First-principles data

We ran r2SCAN on C off-centre on a vacant Ni site in NiSi (nickel monosilicide) [Pnma] (isostructural with MnP, 96 atomic sites per supercell) and found that its second principal value P2 of the elastic dipole tensor is -0.8 eV and its largest eigenvalue of the elastic dipole tensor is 10.6 eV.